Simulation summary

hybrid DFT (HSE06) predicts that the (F_O + C_O) complex in alpha-Al2O3 (#167) (charge +1, spin 1, about C1 symmetry, nucleus: F with 2 Al at 1.87 to 1.97 Å, part of the defect, 2.74 Å from the atom with the most spin) (remark: the ground state is unsure; in a test radical the isotropic part was over 25% off the all-electron value) has a principal fluorine-19 hyperfine coupling closest to zero of -3.30 MHz, a principal value of A(¹⁹F) with the second-largest magnitude of -3.96 MHz, a largest-magnitude principal value of the ¹⁹F hyperfine tensor of 12.5 MHz and a core-polarisation correction to a_iso(¹⁹F) of -1.45 MHz.